Calculated properties

- reaction Ti(CH3CH(CH2)CH3)Cl3* + H* → TiCl3* + CH3CH(CH3)CH3* on Al-terminated γ-TiAl(110): harmonic transition-state theory on r²SCAN+rVV10//rev-vdW-DF2 (remark: the same calculation in rev-vdW-DF2 missed its lab check on barriers; a much lower path may exist; the slab's lower magnetic state isn't used) log10 of the forward rate constant in s⁻¹ (200 °C, per site at unit coverages) -0.7, log10 of the forward rate constant in s⁻¹ (300 °C, per site at unit coverages) 1.8, log10 of the forward rate constant in s⁻¹ (400 °C, per site at unit coverages) 3.6
- TiBr3(ads) → TiBr2(ads) + Br(ads) on TiSi(210) (Si termination, b < c < a setting): harmonic transition-state theory on r²SCAN+rVV10//rev-vdW-DF2 (remark: the same calculation in rev-vdW-DF2 missed its lab check on barriers) log10 of the forward rate constant in s⁻¹ (200 °C) 6.3, log10 of the forward rate constant in s⁻¹ (300 °C) 7.4, log10 of the forward rate constant in s⁻¹ (400 °C) 8.1, log10 of the backward rate constant in s⁻¹ (300 °C, per site at unit coverages) 11.7
- splitting of surface-bound CH3N into surface-bound CH2N and one hydrogen adatom on the silicon/titanium-terminated (131) face of C54 TiSi2 (a-axis shortest, c-axis longest): harmonic transition-state theory on rev-vdW-DF2 (remark: this method missed its lab check on barriers) log10 of the forward rate constant in s⁻¹ (200 °C) 5.6, log10 of the forward rate constant in s⁻¹ (300 °C) 6.8, log10 of the forward rate constant in s⁻¹ (400 °C) 7.7, log10 of the backward rate constant in s⁻¹ (300 °C, per site at unit coverages) 9.3
- *CCHCHCHC → *CCHCHCC + *H on the Al/Ni-terminated NiAl(110) facet: harmonic transition-state theory on optB88-vdW//rev-vdW-DF2 (remark: the same calculation in rev-vdW-DF2 missed its lab check on barriers; a much lower path may exist) log10 of the forward rate constant in s⁻¹ (200 °C) -8.3, log10 of the forward rate constant in s⁻¹ (300 °C) -4.6, log10 of the forward rate constant in s⁻¹ (400 °C) -2.0, log10 of the backward rate constant in s⁻¹ (300 °C, per site at unit coverages) 0.4
- reaction W((CH3)3CN)(N(CH3)2)2* → W(N(CH3)2)2* + (CH3)3CN* on W(110): harmonic transition-state theory on optB88-vdW//rev-vdW-DF2 (remark: the same calculation in rev-vdW-DF2 missed its lab check on barriers) log10 of the forward rate constant in s⁻¹ (200 °C) 1.3, log10 of the forward rate constant in s⁻¹ (300 °C) 3.2, log10 of the forward rate constant in s⁻¹ (400 °C) 4.5, log10 of the backward rate constant in s⁻¹ (300 °C, per site at unit coverages) -7.6
- Ir(CH2CHCH2)(CH2CCH2)(a) → Ir(CH2CHCH2)(a) + CH2CCH2(a) on the iridium (211) surface: harmonic transition-state theory on rev-vdW-DF2 (remark: this method missed its lab check on barriers) log10 of the forward rate constant in s⁻¹ (200 °C) 5.1, log10 of the forward rate constant in s⁻¹ (300 °C) 6.5, log10 of the forward rate constant in s⁻¹ (400 °C) 7.5, log10 of the backward rate constant in s⁻¹ (300 °C, per site at unit coverages) 5.3
- AlH(CH3)I* → AlH(CH3)* + I* on the Al-terminated θ-CuAl2(001) surface: harmonic transition-state theory on optB88-vdW//rev-vdW-DF2 (remark: the same calculation in rev-vdW-DF2 missed its lab check on barriers; an earlier saddle may be higher) log10 of the forward rate constant in s⁻¹ (200 °C) 11.6, log10 of the forward rate constant in s⁻¹ (300 °C) 11.7, log10 of the forward rate constant in s⁻¹ (400 °C) 11.8, log10 of the backward rate constant in s⁻¹ (300 °C, per site at unit coverages) 12.0, log10 of the reaction probability per collision from the gas (300 °C) 0.0
- the reaction Ni(tmeda)Cl* → NiCl* + tmeda* on Ni-terminated δ-Ni2Si(100) (axes b < a < c), tmeda: tetramethylethylenediamine: harmonic transition-state theory on RPBE//rev-vdW-DF2 (remark: the barrier may be far too high, as the path may not begin at the reactant's lowest pose) log10 of the forward rate constant in s⁻¹ (200 °C) 9.2, log10 of the forward rate constant in s⁻¹ (300 °C) 9.9, log10 of the forward rate constant in s⁻¹ (400 °C) 10.3, log10 of the backward rate constant in s⁻¹ (300 °C, per site at unit coverages) 5.8
- the reaction W((CH3)3CN)2* → W(CH3C(CH2)(CH3)N)((CH3)3CN)* + H* on Si-terminated tetragonal WSi2(112): harmonic transition-state theory on optB88-vdW//rev-vdW-DF2 (remark: the same calculation in rev-vdW-DF2 missed its lab check on barriers) log10 of the forward rate constant in s⁻¹ (200 °C) -3.9, log10 of the forward rate constant in s⁻¹ (300 °C) -1.0, log10 of the forward rate constant in s⁻¹ (400 °C) 1.0, log10 of the backward rate constant in s⁻¹ (300 °C, per site at unit coverages) -7.1
- the reaction CH3CC* → CH2CC* + H* on Si-terminated PtSi(011) (axes b < a < c): harmonic transition-state theory on rev-vdW-DF2 (remark: this method missed its lab check on barriers) log10 of the forward rate constant in s⁻¹ (200 °C) 0.5, log10 of the forward rate constant in s⁻¹ (300 °C) 2.5, log10 of the forward rate constant in s⁻¹ (400 °C) 3.9, log10 of the backward rate constant in s⁻¹ (300 °C, per site at unit coverages) 1.0
- *CH2C(O)O → *CHC(O)O + *H over Ru(10-11): harmonic transition-state theory on rev-vdW-DF2 (remark: this method missed its lab check on barriers) log10 of the forward rate constant in s⁻¹ (200 °C) 7.1, log10 of the forward rate constant in s⁻¹ (300 °C) 8.3, log10 of the forward rate constant in s⁻¹ (400 °C) 9.1, log10 of the backward rate constant in s⁻¹ (300 °C, per site at unit coverages) 7.5
- the reaction cyclo[C(C)CHCHCHCH]* → cyclo[C(C)CCHCHCH]* + H* on Rh(211): harmonic transition-state theory on optB88-vdW//rev-vdW-DF2 (remark: the same calculation in rev-vdW-DF2 missed its lab check on barriers) log10 of the forward rate constant in s⁻¹ (200 °C) 4.5, log10 of the forward rate constant in s⁻¹ (300 °C) 6.0, log10 of the forward rate constant in s⁻¹ (400 °C) 7.1, log10 of the backward rate constant in s⁻¹ (300 °C, per site at unit coverages) 8.3